AlTa2ZrC2 (10-10) surface in No. 194; r2SCAN; DFT-r2SCAN adsorption energy of atomic fluorine: -1.887 eV